Relaxed structures from a DFT study of an O vacancy holding one H in amorphous In-Al oxide (In:Al = 2:1)

They can include metastable forms and reference structures, such as a clean host or a free molecule. Learned potentials proposed many of the starting structures, and made any amorphous part.

A periodic cell (Al20In40O90), relaxed in r2SCAN:
150
Lattice="12.325 0 0 0 12.325 0 0 0 12.325" pbc="T T T"
O 1.755 11.508 0.004
O 9.839 7.549 0.069
O 3.1 2.848 0.233
O 8.652 0.063 0.279
O 10.468 2.394 0.272
In 4.875 5.309 0.32
O 4.193 9.427 0.258
O 11.798 9.745 0.307
In 1.79 4.657 0.515
Al 5.746 8.572 0.482
O 12.284 5.694 0.676
In 2.507 8.312 0.714
In 4.809 1.822 0.864
Al 9.634 3.883 0.878
O 7.982 3.073 1.053
O 3.13 6.341 1.197
O 6.754 9.951 1.212
Al 11.333 1.152 1.258
O 3.88 12.137 1.331
O 0.668 1.795 1.442
O 8.799 5.469 1.524
Al 9.377 7.121 1.741
O 9.63 9.732 1.84
Al 11.282 10.104 2.041
O 11.81 11.803 1.977
In 8.165 1.114 2.066
In 2.062 11.457 2.124
O 5.312 4.508 2.217
O 10.724 4.03 2.34
O 5.352 7.862 2.282
In 5.642 11.425 2.278
O 6.048 1.214 2.397
O 2.003 9.389 2.364
Al 11.89 5.372 2.519
O 8.012 7.893 2.5
Al 8.04 9.735 2.546
O 1.256 4.499 2.6
In 7.348 4.528 2.584
O 10.164 1.315 2.729
O 10.843 6.899 2.725
O 3.546 2.35 2.971
O 7.716 11.544 3.024
In 1.467 2.445 3.267
In 3.758 6.99 3.267
Al 4.334 3.847 3.506
Al 6.592 7.705 3.622
O 12.056 9.702 3.585
O 1.735 7.12 3.684
O 1.552 0.221 3.764
O 8.038 2.91 3.848
In 11.48 0.038 4.034
O 4.465 11.396 3.992
In 10.18 3.118 4.129
O 3.434 5.157 4.141
O 6.974 5.982 4.113
Al 1.234 8.788 4.079
O 6.947 9.429 4.08
O 12.038 2.056 4.404
O 12.111 5.338 4.399
In 4.519 1.105 4.479
Al 1.607 5.376 4.471
O 9.89 11.213 4.713
O 5.252 3.119 4.782
In 10.789 6.928 4.862
O 5.098 7.713 4.939
O 2.52 9.673 5.036
Al 6.886 2.652 5.175
O 1.847 3.465 5.236
O 9.451 5.199 5.245
In 7.888 11.105 5.151
In 4.747 9.78 5.308
O 6.526 0.941 5.438
Al 7.731 5.48 5.608
O 0.162 8.252 5.603
In 2.025 11.597 5.613
O 9.5 8.416 5.663
In 11.063 9.859 5.771
O 12.282 11.704 5.98
O 3.2 0.955 6.114
O 10.278 2.519 6.245
O 2.071 6.012 6.156
O 7.302 3.921 6.288
In 0.35 2.32 6.37
O 6.206 10.829 6.439
In 3.056 4.289 6.769
O 7.343 6.615 6.883
In 5.26 7.074 7.026
Al 6.486 0.208 7.108
In 10.378 4.582 7.085
O 8.338 12.044 7.105
O 10.903 6.627 7.213
O 0.02 4.115 7.324
In 0.696 7.016 7.286
O 4.328 9.092 7.34
O 4.85 5.063 7.381
In 9.043 7.712 7.625
In 9.126 1.67 7.777
O 2.164 11.253 7.756
O 7.058 1.775 7.918
O 10.85 10.136 7.882
O 0.735 1.236 8.087
O 5.101 0.002 8.289
In 3.052 0.929 8.263
In 6.465 3.878 8.259
Al 2.979 9.801 8.287
In 12.238 11.682 8.271
O 9.021 3.796 8.436
O 7.748 9.134 8.43
O 2.518 3.191 8.474
O 1.663 8.618 8.505
In 9.072 10.82 8.788
In 5.865 10.051 8.877
O 1.474 6.029 9.018
O 10.187 0.461 9.162
O 5.109 7.281 9.182
O 5.057 2.684 9.273
In 0.597 4.135 9.265
O 8.857 6.689 9.523
O 3.904 10.182 9.749
O 7.266 11.513 9.745
Al 9.096 4.909 9.824
O 10.992 4.968 9.781
In 3.171 6.869 9.849
In 6.213 1.055 9.906
Al 0.737 8.818 10.017
O 7.154 4.785 10.074
O 0.411 10.564 10.104
In 6.955 7.141 10.287
O 2.911 0.949 10.421
In 3.503 3.222 10.434
O 11.535 8.094 10.442
O 7.911 2.117 10.624
O 9.527 10.19 10.847
In 9.705 1.125 11.123
O 1.123 3.45 11.104
O 3.396 5.221 11.117
O 1.934 8.085 11.102
O 6.528 9.11 11.094
In 11.147 6.225 11.366
O 9.133 4.453 11.544
In 3.798 11.326 11.532
Al 7.454 3.556 11.55
Al 10.494 8.988 11.622
O 5.526 0.249 11.725
In 7.671 10.795 11.72
Al 0.143 11.13 11.743
O 11.741 0.397 11.788
In 1.422 1.481 11.849
O 5.711 3.456 12.004
O 6.058 6.889 12.187

A periodic cell (Al20HIn40O89, charge +1), relaxed in r2SCAN:
150
Lattice="12.325 0 0 0 12.325 0 0 0 12.325" pbc="T T T"
O 9.869 7.522 0.073
O 8.67 0.071 0.244
O 3.075 2.883 0.184
O 10.501 2.414 0.283
In 4.815 5.266 0.325
O 11.807 9.751 0.295
O 4.343 9.615 0.397
In 1.778 4.674 0.485
Al 5.859 8.573 0.553
O 12.278 5.69 0.679
In 2.612 8.427 0.722
In 4.765 1.826 0.879
Al 9.616 3.86 0.896
O 7.97 3.018 1.078
O 3.141 6.415 1.186
O 3.647 12.293 1.23
Al 11.324 1.14 1.26
O 6.819 10.048 1.307
O 0.696 1.709 1.433
O 8.768 5.449 1.511
Al 9.369 7.084 1.725
O 9.644 9.812 1.794
Al 11.306 10.085 2.032
In 5.259 11.233 1.99
In 1.826 11.586 2.033
O 11.825 11.796 2.05
In 8.106 1.004 2.071
O 5.299 4.577 2.244
O 10.713 4.038 2.349
O 5.388 7.973 2.327
O 1.996 9.495 2.338
O 5.989 0.952 2.353
Al 11.896 5.368 2.518
O 8.034 7.931 2.46
O 1.271 4.495 2.575
In 7.33 4.525 2.593
Al 8.114 9.777 2.587
O 10.122 1.304 2.708
O 10.817 6.888 2.734
O 3.584 2.376 2.905
H 7.998 11.62 2.909
In 3.82 6.972 3.245
In 1.481 2.442 3.254
Al 4.322 3.861 3.505
Al 6.644 7.756 3.634
O 12.044 9.627 3.571
O 1.799 7.148 3.674
O 1.63 0.309 3.76
O 8.01 2.93 3.854
O 4.467 11.322 3.891
Al 1.271 8.803 4.033
In 11.291 0.071 4.081
In 10.142 3.138 4.126
O 7.016 6.032 4.105
O 7.103 9.492 4.099
O 3.445 5.176 4.166
In 4.603 1.049 4.352
O 11.998 2.066 4.369
O 12.141 5.369 4.383
Al 1.623 5.413 4.472
O 9.798 11.08 4.715
O 5.235 3.142 4.77
In 10.796 6.938 4.861
O 5.168 7.763 4.937
O 2.485 9.693 5.057
Al 6.861 2.685 5.19
O 1.853 3.464 5.208
O 9.464 5.231 5.256
In 4.679 9.796 5.277
O 6.49 0.99 5.399
Al 7.739 5.515 5.61
O 0.174 8.206 5.591
In 2.042 11.658 5.557
O 9.476 8.492 5.731
In 11.188 9.858 5.738
In 8.126 10.309 5.773
O 12.282 11.736 5.91
O 3.313 0.934 6.058
O 10.274 2.541 6.247
O 2.09 5.999 6.175
In 0.329 2.37 6.325
O 7.293 3.963 6.284
O 6.158 10.809 6.445
In 3.13 4.264 6.694
O 7.37 6.661 6.885
Al 6.529 0.235 6.994
In 5.277 7.083 7.035
In 10.355 4.596 7.111
O 8.337 12.019 7.134
O 10.894 6.65 7.205
O 0.008 4.159 7.302
In 0.707 6.995 7.294
O 4.318 9.075 7.311
O 4.873 5.075 7.392
In 9.081 7.682 7.711
O 2.183 11.265 7.717
In 9.13 1.677 7.763
O 10.885 10.194 7.833
O 7.079 1.779 7.881
O 0.768 1.258 8.008
O 7.852 9.34 8.037
O 5.157 0.014 8.244
In 3.09 0.965 8.187
In 12.303 11.697 8.216
In 6.485 3.869 8.265
Al 2.982 9.803 8.265
O 2.539 3.226 8.433
O 8.964 3.826 8.437
O 1.685 8.611 8.494
In 5.869 10.194 8.653
In 9.156 10.891 8.844
O 1.407 6.077 9.093
O 10.202 0.518 9.169
In 0.604 4.141 9.234
O 5.12 7.284 9.198
O 5.074 2.661 9.266
O 8.809 6.708 9.574
O 3.958 10.195 9.702
Al 9.07 4.908 9.849
O 10.954 4.967 9.752
In 3.17 6.879 9.842
O 7.267 11.44 9.781
In 6.235 1.017 9.89
Al 0.773 8.81 10.014
O 0.382 10.548 10.035
O 7.122 4.785 10.116
O 2.876 0.961 10.349
In 3.505 3.222 10.398
In 6.887 7.043 10.387
O 11.585 8.064 10.456
O 7.892 2.117 10.612
O 9.593 10.166 10.823
In 9.709 1.185 11.127
O 1.064 3.448 11.08
O 3.361 5.22 11.102
O 2.039 8.194 11.105
O 6.729 8.992 11.266
In 11.173 6.192 11.353
In 3.729 11.415 11.413
Al 7.436 3.526 11.583
O 9.114 4.415 11.554
Al 10.526 8.95 11.623
O 5.474 0.265 11.716
In 7.749 10.753 11.743
Al 0.085 11.117 11.656
O 11.696 0.379 11.805
In 1.399 1.49 11.807
O 5.697 3.436 12.043
O 1.697 11.481 12.212
O 5.975 6.862 12.264

A periodic cell (Al20HIn40O89, charge +1), relaxed in HSE06:
150
Lattice="12.325 0 0 0 12.325 0 0 0 12.325" pbc="T T T"
O 9.889 7.537 0.082
O 8.649 0.049 0.217
O 3.068 2.859 0.177
O 10.485 2.405 0.291
In 4.801 5.253 0.341
O 11.802 9.778 0.291
O 4.357 9.598 0.377
In 1.771 4.644 0.506
Al 5.871 8.562 0.565
O 12.281 5.666 0.697
In 2.658 8.405 0.726
In 4.758 1.811 0.863
Al 9.598 3.851 0.902
O 7.97 3.008 1.1
O 3.134 6.394 1.2
O 3.665 12.255 1.228
Al 11.328 1.144 1.264
O 6.815 10.06 1.312
O 0.687 1.731 1.43
O 8.758 5.447 1.502
Al 9.364 7.079 1.723
O 9.65 9.822 1.814
In 8.102 0.982 2.03
Al 11.312 10.092 2.029
In 5.282 11.245 2.005
In 1.841 11.567 2.024
O 11.838 11.803 2.068
O 5.995 0.956 2.323
O 5.301 4.615 2.273
O 5.378 7.97 2.336
O 1.98 9.484 2.302
O 10.691 4.028 2.363
O 8.015 7.933 2.422
Al 11.879 5.352 2.527
O 1.26 4.474 2.587
In 7.33 4.531 2.599
Al 8.114 9.77 2.583
O 10.103 1.287 2.705
O 10.798 6.872 2.742
O 3.595 2.381 2.905
H 7.985 11.628 2.91
In 1.489 2.425 3.261
In 3.832 6.948 3.258
Al 4.324 3.863 3.511
Al 6.647 7.76 3.63
O 12.047 9.615 3.559
O 1.717 0.315 3.729
O 1.82 7.151 3.676
O 8.011 2.984 3.887
O 4.524 11.328 3.905
Al 1.278 8.803 4.015
In 11.26 0.052 4.079
In 10.132 3.092 4.112
O 7.034 6.048 4.102
O 7.138 9.476 4.107
O 3.43 5.165 4.175
In 4.607 1.057 4.357
O 11.996 2.023 4.37
O 12.135 5.376 4.379
Al 1.612 5.412 4.464
O 9.793 11.074 4.738
O 5.232 3.144 4.771
In 10.799 6.94 4.862
O 5.166 7.768 4.941
O 2.503 9.703 5.019
Al 6.857 2.717 5.207
O 1.836 3.446 5.221
O 9.459 5.27 5.288
In 4.683 9.793 5.274
O 6.495 1.019 5.393
In 2.053 11.656 5.528
Al 7.736 5.538 5.617
O 0.175 8.21 5.585
O 9.499 8.485 5.742
In 11.19 9.85 5.729
In 8.13 10.306 5.791
O 12.307 11.697 5.856
O 3.328 0.904 6.057
O 10.252 2.549 6.226
O 2.042 5.985 6.171
In 0.309 2.368 6.321
O 7.269 4 6.308
O 6.16 10.827 6.432
In 3.082 4.28 6.714
O 7.354 6.692 6.878
Al 6.54 0.265 6.981
In 5.275 7.08 7.042
In 10.351 4.606 7.095
O 8.33 12.045 7.134
O 10.908 6.654 7.23
In 0.707 7.023 7.295
O 4.338 9.075 7.312
O 12.296 4.105 7.35
O 4.838 5.082 7.378
In 9.074 7.679 7.707
O 2.201 11.239 7.696
In 9.123 1.707 7.769
O 10.892 10.239 7.817
O 0.78 1.203 7.943
O 7.076 1.812 7.876
O 7.884 9.374 7.998
O 5.171 0.044 8.228
In 3.069 0.957 8.17
In 0.039 11.646 8.18
In 6.443 3.882 8.272
Al 3.002 9.793 8.272
O 2.522 3.216 8.432
O 9.01 3.832 8.448
O 1.691 8.619 8.5
In 5.875 10.252 8.598
In 9.163 10.925 8.834
O 1.438 6.078 9.065
O 10.147 0.551 9.188
O 5.106 7.25 9.203
O 5.074 2.683 9.304
In 0.588 4.18 9.26
O 8.78 6.708 9.561
O 3.986 10.222 9.687
O 10.96 4.995 9.812
O 7.252 11.423 9.788
In 6.233 1.024 9.879
Al 9.074 4.915 9.857
In 3.181 6.846 9.869
Al 0.805 8.811 10.034
O 0.402 10.545 10.039
O 7.119 4.779 10.103
O 2.838 0.963 10.323
In 3.468 3.202 10.391
In 6.869 7.024 10.396
O 11.622 8.063 10.482
O 7.87 2.11 10.629
O 9.608 10.155 10.796
In 9.688 1.194 11.136
O 1.067 3.445 11.078
O 3.346 5.191 11.121
O 2.073 8.185 11.109
O 6.792 8.944 11.316
In 11.187 6.211 11.395
In 3.73 11.416 11.409
Al 7.424 3.525 11.582
O 9.089 4.4 11.559
Al 10.544 8.959 11.615
O 5.42 0.313 11.677
In 7.777 10.711 11.728
Al 0.089 11.132 11.651
O 11.693 0.386 11.81
In 1.386 1.488 11.807
O 5.706 3.45 12.088
O 5.917 6.858 12.247
O 1.698 11.513 12.207

A periodic cell (Al20In40O90), relaxed in HSE06:
150
Lattice="12.325 0 0 0 12.325 0 0 0 12.325" pbc="T T T"
O 9.862 7.568 0.08
O 3.093 2.826 0.235
O 4.229 9.393 0.221
O 8.621 0.041 0.257
O 10.45 2.381 0.279
In 4.84 5.261 0.334
O 11.799 9.763 0.301
In 1.769 4.623 0.538
Al 5.786 8.543 0.507
O 12.276 5.668 0.699
In 2.569 8.283 0.715
In 4.803 1.794 0.835
Al 9.617 3.878 0.882
O 7.981 3.069 1.069
O 3.116 6.307 1.209
O 6.738 9.982 1.246
Al 11.332 1.152 1.262
O 3.897 12.09 1.335
O 0.659 1.806 1.442
O 8.79 5.476 1.514
Al 9.37 7.127 1.742
O 9.628 9.742 1.854
In 8.164 1.096 2.034
Al 11.282 10.106 2.03
O 11.802 11.807 1.975
In 2.078 11.435 2.108
O 5.311 4.519 2.242
O 5.342 7.868 2.301
O 1.999 9.377 2.323
In 5.653 11.437 2.3
O 6.059 1.208 2.353
O 10.695 4.021 2.358
Al 11.867 5.358 2.534
O 7.996 7.908 2.476
O 1.236 4.475 2.614
In 7.346 4.538 2.582
Al 8.036 9.75 2.555
O 10.146 1.296 2.728
O 10.821 6.889 2.737
O 3.539 2.338 2.995
O 7.725 11.554 3.053
In 1.462 2.424 3.278
In 3.771 6.959 3.28
Al 4.327 3.837 3.51
Al 6.595 7.714 3.624
O 12.066 9.7 3.563
O 1.57 0.201 3.738
O 1.757 7.122 3.683
O 8.034 2.957 3.867
In 11.495 0.002 4.027
O 4.509 11.414 4.021
In 10.167 3.059 4.115
O 3.417 5.14 4.145
O 6.989 5.999 4.106
Al 1.243 8.788 4.056
O 6.967 9.427 4.104
O 12.033 2.013 4.41
O 12.104 5.352 4.399
In 4.522 1.118 4.5
Al 1.593 5.375 4.464
O 9.904 11.213 4.744
O 5.247 3.122 4.785
In 10.789 6.934 4.866
O 5.097 7.713 4.944
O 2.542 9.679 4.992
Al 6.885 2.695 5.185
In 7.905 11.118 5.161
O 1.821 3.454 5.253
O 9.444 5.245 5.277
In 4.759 9.773 5.286
O 6.534 0.98 5.426
Al 7.727 5.509 5.612
O 0.168 8.26 5.591
In 2.044 11.585 5.59
O 9.524 8.413 5.686
In 11.072 9.85 5.777
O 12.317 11.65 5.947
O 3.204 0.93 6.113
O 10.259 2.539 6.229
O 2.03 6.004 6.151
O 7.277 3.963 6.307
In 0.32 2.329 6.371
O 6.202 10.864 6.438
In 3.003 4.305 6.789
O 7.322 6.655 6.869
In 5.251 7.065 7.031
Al 6.507 0.278 7.083
In 10.376 4.606 7.071
O 8.328 12.087 7.103
O 10.916 6.642 7.238
In 0.694 7.042 7.283
O 4.346 9.093 7.318
O 12.308 4.077 7.376
O 4.812 5.063 7.358
In 9.021 7.72 7.63
O 2.191 11.228 7.744
In 9.128 1.714 7.791
O 7.064 1.823 7.915
O 10.857 10.182 7.876
O 0.74 1.186 8.025
In 3.024 0.929 8.246
In 12.305 11.631 8.238
O 5.126 0.045 8.255
In 6.414 3.895 8.263
Al 3.009 9.788 8.299
O 9.072 3.811 8.447
O 7.771 9.209 8.376
O 2.491 3.192 8.472
O 1.68 8.621 8.512
In 5.89 10.187 8.669
In 9.085 10.867 8.787
O 1.494 6.033 8.993
O 10.137 0.499 9.179
O 5.089 7.227 9.182
O 5.048 2.694 9.296
In 0.58 4.179 9.296
O 8.807 6.694 9.51
O 3.988 10.211 9.709
Al 9.095 4.922 9.831
O 10.992 5.007 9.836
O 7.248 11.499 9.771
In 6.215 1.062 9.899
In 3.179 6.825 9.872
Al 0.772 8.811 10.036
O 7.149 4.77 10.06
O 0.44 10.556 10.105
In 6.913 7.106 10.316
O 2.854 0.973 10.382
In 3.464 3.191 10.426
O 11.575 8.086 10.464
O 7.894 2.108 10.638
O 9.568 10.197 10.823
In 9.684 1.125 11.134
O 1.106 3.449 11.113
O 3.368 5.179 11.128
O 1.976 8.078 11.105
O 6.67 9.004 11.224
In 11.158 6.24 11.411
Al 7.445 3.551 11.549
O 9.109 4.442 11.546
In 3.818 11.29 11.527
Al 10.519 8.994 11.609
O 5.437 0.305 11.678
In 7.718 10.727 11.713
Al 0.155 11.137 11.737
O 11.747 0.399 11.788
In 1.406 1.478 11.848
O 5.717 3.449 12.031
O 5.988 6.84 12.197
O 1.771 11.52 12.317

A periodic cell (Al20HIn40O89, charge -1), relaxed in r2SCAN:
150
Lattice="12.325 0 0 0 12.325 0 0 0 12.325" pbc="T T T"
O 9.789 7.61 0.071
O 4.17 9.33 0.11
O 1.815 11.467 0.175
O 8.689 0.101 0.251
O 10.448 2.45 0.256
O 3.168 2.774 0.302
O 11.814 9.705 0.257
In 4.931 5.294 0.367
In 1.807 4.659 0.542
Al 5.767 8.598 0.454
In 2.505 8.242 0.614
O 12.253 5.655 0.675
In 4.902 1.729 0.917
Al 9.652 3.986 0.908
O 8.012 3.2 1.06
O 6.743 9.979 1.134
Al 11.313 1.194 1.2
O 3.15 6.311 1.191
O 4.14 11.977 1.354
O 0.62 1.836 1.466
O 8.828 5.654 1.568
Al 9.433 7.36 1.837
O 11.571 11.795 1.806
In 8.212 1.242 1.949
O 9.689 9.466 1.889
Al 11.305 10.06 1.955
O 5.375 4.438 2.237
O 5.417 7.835 2.247
In 2.479 11.253 2.295
O 6.195 1.075 2.415
O 10.675 4.062 2.402
O 2.283 9.198 2.396
Al 11.89 5.37 2.536
In 5.885 11.264 2.536
O 1.246 4.479 2.598
In 7.398 4.684 2.64
O 10.176 1.355 2.698
O 10.938 6.945 2.734
H 7.954 11.614 2.807
O 3.562 2.309 3.007
O 8.211 7.944 3.011
In 3.731 7.086 3.236
Al 8.483 9.745 3.201
In 1.479 2.43 3.269
O 12.226 9.799 3.419
Al 4.352 3.848 3.526
O 1.681 7.078 3.647
O 1.509 0.106 3.659
Al 6.552 7.832 3.669
O 7.992 2.996 3.857
O 6.758 9.722 3.945
In 11.582 12.272 3.854
O 3.457 5.209 4.043
Al 1.227 8.749 4.05
O 4.368 11.436 4.043
In 10.168 3.039 4.172
O 6.888 6.032 4.199
O 9.64 10.665 4.321
O 12.076 1.978 4.398
O 12.118 5.29 4.421
Al 1.639 5.352 4.437
In 4.356 1.125 4.651
O 5.206 3.087 4.83
In 10.784 6.862 4.855
O 5.12 7.826 4.924
O 2.475 9.68 4.99
In 8.67 0.104 5.069
Al 6.844 2.625 5.185
O 1.886 3.534 5.237
O 9.442 5.193 5.311
In 4.758 9.865 5.434
O 6.392 0.886 5.492
O 0.096 8.291 5.524
Al 7.715 5.477 5.64
In 1.829 11.522 5.609
O 9.471 8.275 5.709
In 10.92 9.797 5.792
O 12.036 11.637 5.843
O 2.834 0.981 6.083
O 2.099 6.11 6.061
In 0.428 2.309 6.349
O 10.411 2.563 6.319
O 7.266 3.904 6.297
O 5.963 10.72 6.903
In 2.849 4.436 6.997
O 7.307 6.548 6.973
In 5.209 7.061 6.977
In 10.51 4.584 7.099
O 8.313 12.011 7.142
Al 6.415 0.13 7.175
In 0.744 7.072 7.23
O 10.997 6.618 7.251
O 4.048 8.87 7.268
O 0.174 4.111 7.363
O 4.759 5.103 7.449
In 9.061 7.63 7.662
O 2.027 11.192 7.726
In 9.136 1.716 7.802
O 7.08 1.774 7.918
O 10.791 10.134 7.89
O 0.652 1.181 8.08
O 4.935 0.355 8.236
In 6.456 3.946 8.245
In 2.908 0.891 8.278
Al 2.879 9.751 8.257
O 9.094 3.821 8.424
In 12.135 11.667 8.375
O 1.501 8.627 8.494
O 7.802 9.011 8.539
O 2.522 3.083 8.56
O 1.796 5.876 8.783
In 8.98 10.783 8.803
In 5.848 9.841 8.931
O 10.178 0.441 9.156
O 5.211 7.393 9.173
In 0.647 4.147 9.342
O 5.168 2.871 9.416
O 8.969 6.668 9.569
O 3.86 10.209 9.665
O 7.15 11.502 9.687
Al 9.148 4.892 9.824
O 11.075 4.965 9.81
In 3.303 6.825 9.84
In 6.196 1.122 9.864
Al 0.682 8.815 10.043
O 7.221 4.813 10.081
O 0.43 10.573 10.183
In 7.051 7.147 10.304
O 11.48 8.087 10.425
O 2.893 0.885 10.475
In 3.53 3.174 10.507
O 7.955 2.158 10.627
O 9.474 10.248 10.866
O 1.895 7.958 11.024
O 6.527 9.108 11.044
In 9.741 1.147 11.095
O 3.456 5.204 11.143
O 1.206 3.443 11.164
In 11.041 6.234 11.42
In 3.841 11.306 11.53
Al 7.472 3.592 11.554
O 9.192 4.549 11.569
Al 10.454 9.019 11.577
O 5.552 0.279 11.666
O 11.815 0.445 11.743
In 7.575 10.872 11.731
Al 0.205 11.159 11.842
In 1.498 1.45 11.954
O 5.755 3.433 12.059
O 6.097 6.889 12.181

A periodic cell (Al20HIn40O89, charge -1), relaxed in HSE06:
150
Lattice="12.325 0 0 0 12.325 0 0 0 12.325" pbc="T T T"
O 9.801 7.644 0.1
O 4.153 9.295 0.081
O 8.651 0.067 0.234
O 10.441 2.428 0.248
O 1.805 11.476 0.151
O 3.128 2.76 0.272
In 4.9 5.255 0.334
O 11.736 9.71 0.299
Al 5.744 8.591 0.434
In 1.792 4.604 0.536
O 12.231 5.552 0.675
In 2.531 8.205 0.656
In 4.853 1.689 0.867
Al 9.655 3.965 0.908
O 6.7 9.991 1.047
O 8.011 3.199 1.057
Al 11.294 1.155 1.202
O 3.138 6.275 1.208
O 4.166 11.93 1.336
O 0.604 1.81 1.458
O 8.876 5.617 1.542
O 11.586 11.748 1.838
In 8.161 1.245 1.896
Al 9.475 7.332 1.873
Al 11.307 10.011 2.038
O 5.357 4.502 2.23
O 9.769 9.268 2.25
O 5.406 7.875 2.258
In 2.51 11.252 2.261
O 6.143 1.108 2.363
O 10.659 3.99 2.435
O 2.19 9.228 2.364
Al 11.887 5.278 2.55
O 10.124 1.284 2.645
O 1.251 4.443 2.603
In 7.398 4.728 2.614
In 6.072 11.218 2.572
O 10.998 6.866 2.714
O 3.558 2.308 2.989
O 8.232 7.682 3.104
H 7.84 11.884 3.094
In 1.475 2.388 3.269
In 3.796 6.987 3.253
Al 4.365 3.83 3.498
O 12.246 9.806 3.516
O 1.571 0.101 3.641
O 1.775 7.091 3.708
Al 6.549 7.8 3.666
Al 8.786 9.309 3.804
O 7.963 3.075 3.856
In 11.617 12.223 3.871
O 6.972 9.597 4.04
O 4.532 11.374 3.997
In 10.107 2.881 4.129
O 3.445 5.146 4.099
Al 1.3 8.766 4.064
O 6.735 5.966 4.192
O 12.059 1.923 4.387
O 12.139 5.283 4.434
O 9.773 10.812 4.422
In 4.468 1.082 4.527
Al 1.634 5.355 4.463
O 5.203 3.085 4.814
In 10.828 6.868 4.811
O 5.09 7.835 4.916
O 2.526 9.732 4.989
In 8.674 0.185 5.053
Al 6.849 2.687 5.198
O 1.832 3.472 5.244
O 9.383 5.35 5.332
O 9.505 8.445 5.391
In 4.775 9.859 5.443
O 6.426 0.944 5.493
Al 7.65 5.52 5.608
O 0.155 8.257 5.553
In 1.909 11.579 5.61
In 11.089 9.835 5.808
O 12.154 11.662 5.863
O 3.055 0.917 6.05
O 2.078 6.027 6.134
O 10.38 2.648 6.301
O 7.264 3.958 6.322
In 0.295 2.402 6.354
In 2.973 4.311 6.837
O 7.267 6.688 6.861
O 5.942 10.786 6.881
In 5.158 7.061 6.976
In 10.405 4.672 7.067
O 8.299 12.081 7.138
Al 6.417 0.188 7.164
O 10.889 6.753 7.182
In 0.726 7.045 7.266
O 4.089 8.892 7.287
O 0.048 4.197 7.377
O 4.798 5.071 7.355
In 8.994 7.694 7.569
O 2.065 11.216 7.745
In 9.128 1.759 7.788
O 7.076 1.828 7.931
O 10.834 10.194 7.866
O 0.683 1.194 7.985
In 2.941 0.923 8.231
O 4.966 0.376 8.267
In 6.432 3.931 8.263
Al 2.91 9.768 8.273
O 9.093 3.849 8.437
O 7.849 9.157 8.368
In 12.214 11.682 8.367
O 2.497 3.141 8.481
O 1.521 8.658 8.499
In 9.023 10.864 8.765
O 1.618 5.995 8.916
In 5.895 9.94 8.895
O 10.176 0.495 9.152
O 5.126 7.256 9.17
In 0.599 4.209 9.322
O 5.123 2.891 9.432
O 8.843 6.696 9.484
O 3.91 10.229 9.661
O 7.184 11.531 9.709
Al 9.129 4.94 9.822
O 11.031 5.054 9.821
In 6.184 1.149 9.869
In 3.23 6.814 9.879
Al 0.698 8.813 10.05
O 7.194 4.803 10.085
O 0.396 10.564 10.208
In 6.949 7.075 10.296
O 2.81 0.933 10.412
O 11.506 8.063 10.439
In 3.442 3.155 10.461
O 7.933 2.15 10.643
O 9.481 10.224 10.826
O 6.528 9.067 10.956
In 9.71 1.144 11.1
O 1.172 3.43 11.11
O 1.9 8.001 11.067
O 3.399 5.175 11.15
In 11.042 6.234 11.475
Al 10.468 9.005 11.535
In 3.832 11.279 11.539
O 5.451 0.318 11.609
Al 7.468 3.589 11.561
O 9.174 4.538 11.558
In 7.605 10.808 11.686
O 11.777 0.416 11.766
In 1.446 1.44 11.924
Al 0.176 11.139 11.879
O 5.758 3.429 12.077
O 6.044 6.877 12.185
